First-principles data

crystal; symmetry; system; method; remark; result
wz-AlN with a cation-site Gd concentration of 16.7%; -; (0001) thin film under 0% biaxial strain, one quasirandom Al40Gd8N48 supercell; PBEsol; not checked against measurements; "static permittivity perpendicular to c (at fixed strain) 9.94; static permittivity along c (at fixed strain) 12.16"
a shorted capacitor of polar (Pca21) Hf0.5Zr0.5O2 (001) between W(001) electrodes; -; 8 cation planes thick, ordered alloy, bcc W strained to fit the film, abrupt single-domain model, polarization counted from cubic fluorite, planes counted from the interface that the polarization points away from; r2SCAN+rVV10; "not checked against measurements; the electrode is strained by up to 5.2%"; "mean cation Bader charge in cation plane 1 2.48 e; mean cation Bader charge in cation plane 2 2.67 e; mean cation Bader charge in cation plane 3 2.67 e; mean cation Bader charge in cation plane 4 2.67 e; mean cation Bader charge in cation plane 5 2.67 e; mean cation Bader charge in cation plane 6 2.67 e"
gas-phase dissociative ionization e⁻ + WOCl4(NCMe) → WOCl3(NCMe) + Cl⁺ + 2 e⁻; -; NCMe: acetonitrile; B2GP-PLYP-D3(BJ)//ωB97X-D3(BJ); not checked against measurements; thermochemical threshold energy at 0 K 15.55 eV
Ge(100)-(2×1) with H-Ge-Ge-H surface dimers (one H per dimer atom); -; reaction Ge-H* + SiH3Cl → Ge-Cl* + SiH4, simulation cell cross-section 1.28 nm²; ωB97M-V//r2SCAN+rVV10; not checked against measurements; "reaction energy (from the separated reactants to the adsorbed products) -0.11 eV; reaction energy (from the separated reactants to the separated products) 0.11 eV; desorption energy of the gaseous product 0.22 eV"
Mo(acac)3 adsorbed on Mo(110); -; acac: acetylacetonate; optB88-vdW//rev-vdW-DF2; the same calculation in rev-vdW-DF2 missed its lab check on binding energies; "harmonic free energy of adsorption at 10 Pa (200 °C) -4.73 eV; harmonic free energy of adsorption at 10 Pa (300 °C) -4.31 eV; harmonic free energy of adsorption at 10 Pa (400 °C) -3.90 eV"
α-Al2O3; R-3c; point defect Cu_Al, charge -1, spin 1/2, about C1 symmetry, nucleus: O with 3 Al at 1.81 to 1.91 Å and 1 Cu at 1.98 Å, 1.98 Å from the atom with the most spin, mean of 2 alike; r2SCAN on HSE06 geometries; -; "quadrupole coupling eQVzz/h of ¹⁷O 2.06 MHz; net spin on the atom (in its Voronoi cell) 0.025 electrons"
bare C54-TiSi2(001); -; Si atom (bonded to N and 3 C) of intact adsorbed SiMe3(NMe2), coverage 0.64 per nm²; r2SCAN ΔSCF on r2SCAN+rVV10 geometries; "its lab check passed, but had no case like this; the thin slab distorts; the surface is metastable, as it has a lower form; a bond of the surface opens; the hole is probably overscreened in this small cell"; "core-level Si 2p3/2 binding energy (from the Fermi level, calibrated to one measured line) 101.72 eV; core-level Si 2p3/2 binding-energy shift (relative to the substrate's own line) 2.75 eV; final-state (screening) part of the Si 2p3/2 shift (relative to the substrate's own line) 1.87 eV"
gaseous ZnCl2(NMe3); -; name: dichloro(trimethylamine)zinc; B2GP-PLYP-D3(BJ)//ωB97X-D3(BJ); not checked against measurements; "vertical ionization energy 10.13 eV; adiabatic ionization energy (the cation is in loosely held pieces) 8.53 eV; adiabatic electron affinity 0.40 eV; anion vertical detachment energy 1.61 eV"
a-In–Ga–Zn–O with cation ratio In:Ga:Zn = 3:1:2; -; "Ga atom (bonded to 4 O; 3.52 Å from the defect) at an O vacancy holding two H (charge +2; as one H on metal and a hydroxyl; the missing O was bonded to 4 In; nearest metals In at 2.0 Å, In at 2.2 Å, In at 2.3 Å, In at 2.5 Å and Ga at 3.5 Å)"; r²SCAN; "such values missed their lab check; a learned potential made the glass; includes a lasting rearrangement of the glass"; "quadrupole coupling C_Q of ⁷¹Ga 25.4 MHz; field-gradient asymmetry η 0.16"
clean Cu(111) surface; -; "reaction [C5H4N]* + HfCp(NMe2)3 → NMe2* + [C5H4N]Hf(C5H5)(NMe2)2* (HfCp(NMe2)3 = (cyclopentadienyl)tris(dimethylamido)hafnium) at a full inhibitor layer of pyridine (bound by pyridine → C5H4N* + ½ H2; 4.7 per nm²), simulation cell cross-section 1.48 nm²"; r2SCAN+rVV10; "not checked against measurements; from a constrained structure, not a true saddle"; "transition-state energy (relative to the separated reactants) 5.23 eV; activation barrier (from the adsorbed state) 5.88 eV"
chlorine incorporated in place of oxygen in an amorphous oxide of In, Ga and Zn in the atomic ratio 1:1:2; -; fourfold O site in the pristine host, with Ga at 1.90 Å, Zn at 2.08 and 2.25 Å, and In at 2.09 Å; HSE06 (relaxed in HSE06); "a learned potential made the glass; not checked against measurements; one site in one model; includes a lasting rearrangement of the glass"; transition level below conduction band (+1/-1) -0.47 eV
aqueous-phase F⁻ attack that cleaves the Si–N bond of the SiN_x model cluster Si(OH)3-NHSi(OH)3; -; 3 additional explicit H₂O, etchant at 1 mol L⁻¹, associative reaction path; r2SCAN-D4/SMD//B3LYP-D4; "this method missed its lab check; ωB97M-V's Si-N barriers are far below those from measured etch rates"; "Gibbs energy barrier at 25 °C (largest rise from the reactants or any minimum reached first) 36.9 kJ/mol; log10 of the Eyring rate per bond in s⁻¹ (25 °C, 1 mol/L of etchant) 6.3"